YCu2Ga2 (space group P4/nmm, no. 129) was studied in r²SCAN, where its minimum anti-site pair energy equals 0.43 eV. Ba5Ti2W2O15 (space group P-3m1, no. 164) was studied in r²SCAN, where its enthalpy of formation equals -3.12 eV/atom. CaIrZn3 (space group Pnma, no. 62) was studied in r²SCAN, where its mean atomic volume equals 19.2 Å3/atom. Within r²SCAN, Ti4MoCo (space group Cmmm, no. 65) is found to have a density of 6.14 g/cc, an energy relative to competing phases of 60 meV/atom, a cohesive energy E_c of 4.97 eV/atom and an electronic DOS g(E_F) of 0.59 per eV per atom. The (10-1) face of Sr3Ga3N5 (space group P-1, no. 2) was studied in r²SCAN, where its VBM depth below vacuum equals 2.86 eV. Na_i in Ca4Ta2O9 (space group P-3c1, no. 165) was studied in r2SCAN, against HSE06's band edges, where its depth of the donor charge transition level from the CBM equals 1.07 eV, its distance of the deepest charge transition level from the closer band edge equals 1.07 eV and its acceptor charge transition level referenced to the VBM equals 5.48 eV. Within r2SCAN+rVV10, the (10-1) surface of Ge4SiSe6 (space group Cc) (remark: may be polar) is found to have a specific surface energy of 0.36 J/m2. The (311) face of YTaRu2 (space group Fm-3m, no. 225) was studied in r²SCAN, where its vacuum work function equals 3.30 eV. Within r2SCAN+U, LiMo2O4 (space group Imma, no. 74) is found to have a modulus of rigidity (G) of 45 GPa and an elastic modulus of 115 GPa. tetragonal BaSnF4 was studied in G0W0 from r2SCAN (with r2SCAN's spin-orbit coupling added), where its calculated smallest direct gap from G0W0 with spin-orbit coupling equals 6.02 eV and its smallest vertical gap minus band gap by single-shot GW including spin-orbit effects equals 0.00 eV. Within an optimally tuned hybrid (PBE-based), Na4WO5 (space group P-1, no. 2) is found to have a tuned short-range Fock exchange fraction α of 25.4 % and a WF spread Ω for the orbital used to tune the hybrid of 1.07 Å². Within an estimate of Ce³⁺'s light (r2SCAN+U ΔSCF and a learned potential's force constants, scaled to measurement), α-BaHf(PO4)2 is found to have an estimated photon energy of 5d → 4f emission from trivalent cerium of 4.11 eV. Within r²SCAN, Cu3Si (space group P6_3/mmc, no. 194) is found to have a DFT-r2SCAN H2O adsorption energy of -0.27 eV. Within r2SCAN+rVV10, Ga2Si2O7 (space group P2_1/c, no. 14) is found to have a density of 4.29 g/cc, an energy relative to competing phases of 28 meV/atom and a cohesive energy E_c of 5.85 eV/atom. Ca16LaMo15O48 (space group P1, no. 1) was studied in r2SCAN+U, where its enthalpy of formation equals -2.67 eV/atom. Within r²SCAN, the (103) face of CdGa2GeN4 (space group I-42m, no. 121) is found to have a specific surface energy of 1.96 J/m2. ordered Zr0.125Ti0.875N (space group Fm-3m, no. 225) was studied in r²SCAN, where its bulk modulus B equals 290 GPa. Within r2SCAN0, Ba24Sr11ZnO36 (space group Pm) is found to have a magnetic moment of 0.00 μB/atom. Within DD-r2SCANH with spin-orbit coupling, ordered ZnSe0.25S0.75 (space group P-43m, no. 215) is found to have a calculated E_g of 3.49 eV. SrSc7Cr8Te8O48 (space group P-1, no. 2) was studied in r2SCAN+U, where its density equals 5.26 g/cc, its energy relative to competing phases equals 42 meV/atom and its electronic DOS g(E_F) equals 0.17 per eV per atom. La2Co2Ga (space group Immm, no. 71) was studied in r²SCAN, where its mean atomic volume equals 21.2 Å3/atom. Ba2F5 (space group R-3m, no. 166) was studied in r2SCAN+rVV10, where its bulk modulus B equals 65 GPa. Within r²SCAN, MgCu5Ga7 (space group Imm2, no. 44) is found to have a modulus of rigidity (G) of 41 GPa and an elastic modulus of 108 GPa. Au_In in beta-InSe was studied in r2SCAN+rVV10, against HSE06's band edges, where its acceptor charge transition level referenced to the VBM equals 0.54 eV, its distance of the deepest charge transition level from the closer band edge equals 0.54 eV, its defect emission peak energy equals 0.34 eV and its classical barrier for nonradiative carrier capture equals 0.09 eV. LaAu4Cd2 (space group I4/mmm, no. 139) was studied in r²SCAN, where its mean atomic volume equals 20.8 Å3/atom. Within r²SCAN, SrLa2O4 (space group Fd-3m, no. 227) is found to have a modulus of rigidity (G) of 33 GPa and an elastic modulus of 88 GPa. Within r²SCAN, neutral V_Al in Ca3Al3N5 (space group P-1, no. 2) is found to have a total magnetic moment change ΔM upon vacancy formation of 1 μB. Within r²SCAN, Ca2Cu2Ga (space group Immm, no. 71) is found to have an enthalpy of formation of -0.30 eV/atom. Sm3Ru (space group Pnma, no. 62) was studied in r²SCAN, where its density equals 8.15 g/cc, its energy relative to competing phases equals -3 meV/atom and its electronic DOS g(E_F) equals 0.79 per eV per atom. Within r2SCAN, against HSE06's band edges, Al_i in MgB7 (space group Imma, no. 74) is found to have a distance of the deepest charge transition level from the closer band edge of 0.78 eV. The (001) surface of La3Ir2Cu (space group Pnma) was studied in r²SCAN, where its N adsorption energy (r2SCAN) equals -1.47 eV. The (01-12) face of InPF6 (space group R-3m, no. 166) was studied in r²SCAN, where its VBM depth below vacuum equals 7.86 eV.